| compound | system | functional | E_surf of the energetically preferred (011) termination in the C-rich limit [J/m²] | work function of the most stable (011) termination in the C-rich limit [eV] |
|---|---|---|---|---|
| alpha-Ta2C | face: (0 1 1), rich: C | DFT-r2SCAN | 2.69 | 4.46 |